First-principles data

SiO2 [C2], Ga substituting for Si (site 3 of 4), 12.5% Ga
functional: PBE
total magnetic moment per cell: 1 μB
largest on-site spin moment: 0.215 μB

ordered Sc0.75In0.25N [I4/mmm, no. 139], C incorporated on the N sublattice (next to 2 In and 4 Sc), 6.25% C
functional: PBEsol
remark: doubtful
total magnetic moment per cell: 0.320 μB
largest on-site spin moment: 0.061 μB